DFT results

r2SCAN+rVV10 run on Mg(BF4)F (C2/c), (100) surface finished: surface energy per unit area = 0.42 J m⁻²
DFT-r2SCAN run on NaLa₇Zr₆N₁₄ (R3̄) finished: shear modulus μ = 101 GPa, Young's modulus (Y) = 252 GPa
r2SCAN+rVV10 run on CaLaMgFeO₆ (Pc), neutral O vacancy finished: total magnetic moment change ΔM upon vacancy formation = 1.95 μB
DFT-r2SCAN run on KCo₂Al₉(213̄0) surface (P6/mmm), ISPIN = 1 finished: surface energy per unit area = 1.37 J m⁻²
DFT-HSE06 run on Ba₃Ti₂Nb₂O₁₂ (R3m) finished: heat of formation = -3.05 eV per atom
r2SCAN+rVV10 run on K₂Zn(N₃)N (Pbam) finished: average surface energy γ_avg of the Wulff particle = 0.31 J m⁻², area fraction of the dominant facet family in the Wulff shape = 35 %, equilibrium morphology flatness = 1.36, elongation of the Wulff shape = 1.06, sphericity of the Wulff shape = 0.86, energy of formation for a particle 5 nanometres in size = -0.088 eV per atom
r2SCAN+rVV10 run on CsSc₄SiTe₄ (R3̄m) finished: shear modulus μ = 32 GPa, Young's modulus (Y) = 79 GPa
DFT-r2SCAN run on TiPdPtAl₇ (I4mm) finished: volume = 16.5 Å³ per atom
RPBE against the same mixture relaxed again run on K₃Au (Cmcm), compare: mixture finished: E_RPBE(compound) − E_RPBE(competing-phase mixture) = -8 meV per atom
r2SCAN+rVV10 run on Rb3Ta3W13S32 (P-6) finished: heat of formation = -1.06 eV per atom
DFT-r2SCAN run on Li₆MgTe₄(102) surface (P4̄m2) finished: surface energy per unit area = 0.30 J m⁻²
DFT-r2SCAN run on Hf₃C₂Sb₂ (R3̄m) finished: heat of formation = -0.82 eV per atom